Simulation summary

At the r2SCAN+rVV10 level, an S vacancy near the interface of a-SiO2 on ML MoS2 (within 1L MoS2, 1.5 Å away from interface no. 1) (remark: one site in one model; one charge is only metastable; a nearby site is lower; a lower state of another sort isn't counted; includes a wider rearrangement of the stack; a broken-symmetry spin state; the same calculation in HSE06 missed its lab check) shows a transition level above valence band of monolayer MoS2 (-1/-2) of 2.09 eV.
At the scalar-relativistic LDA level, a free pair of neutral fluorine and tin atoms (spin-polarized (unrestricted), lowest state found) (remark: unlike r2SCAN's) shows a net number of unpaired spins (0.4 Å apart) of 1, a net number of unpaired spins (0.5 Å apart) of 1 and a net number of unpaired spins (1 Å apart) of 1.
According to scalar-relativistic LDA, an isolated pair of neutral Be and Cs atoms (lowest electronic state found, spin-unrestricted) (remark: unlike r2SCAN's) has a net number of unpaired spins (0.2 Å apart) of 1, a net number of unpaired spins (0.25 Å apart) of 1 and a net number of unpaired spins (2 Å apart) of 1.
According to DFT-PBEsol, the band of the antisymmetric N-H stretch of weakly hydrogen-bonded NH2 bonded to Si (5 modes per cell) at the reacting site before the step N-H* + Hf(NMe2)4 → N-Hf(NMe2)3* + HNMe2 on β-Si3N4(0001) surface terminated with 6.0 NH2 and 6.0 NH per nm² (supercell cross-section 1.5 nm²) (remark: such values missed their lab check in r2SCAN+rVV10) has a harmonic wavenumber (intensity-weighted mean) of 3509 cm-1.
At the rev-vdW-DF2//r2SCAN+rVV10 level, the reaction Ga* + F* + SiBr4(g) → GaBr* + SiFBr3(g) at a top Ga atom (originally bonded to 3 F and 2 O) on fluorinated β-Ga2O3(010), with 11.6 F per nm² (1.37 nm² cell) (remark: not checked against measurements; the surface is metastable, as it has a lower form) shows a reaction energy of the ligand's uptake of -1.07 eV.
According to r2SCAN-D4//PBE0-D3(BJ), the gas-phase reaction Ag(iPr-amd) + H2O → Ag(OH) + HiPr-amd (iPr-amd: N,N'-diisopropylacetamidinato) (remark: not checked against measurements; the saddle lies below the separated products; the reactants first form a complex; the barrier from the reactants' complex may be much higher) has an activation enthalpy at 298 K (one step, from separated reactants) of -73.1 kJ/mol.
At the DFT (LDA) level, wurtzite GaN with Sc on 25% of the cation sites ((0001) film at -2% biaxial strain, one quasi-random Ga36Sc12N48 cell) (remark: not checked against measurements) shows a lattice constant a of 3.174 Å and a lattice constant c of 5.241 Å.
At the RPBE//r2SCAN+rVV10 level, the etch step (*Ge)(*GeH)(*Si)SiH + HCl(g) → (*Ge)(*GeH)(*Si)SiCl + H2(g) (HCl replacing H) on Si0.5Ge0.5(100)-(2×1) with one H per dimer atom (initial Si site coordination: 1 H at 1.49 Å + 1 Si at 2.36 Å + 2 Ge at 2.40/2.45 Å, A_cell = 1.22 nm²) (remark: r2SCAN+rVV10 missed its lab check on barriers; one random arrangement of the alloy) shows an activation barrier (from the adsorbed state) of 1.36 eV, a transition-state energy (relative to the separated reactants) of 1.51 eV, a reverse barrier (from the adsorbed products) of 2.16 eV and an overall barrier (largest rise from any state to a later one, desorption included) of 1.51 eV.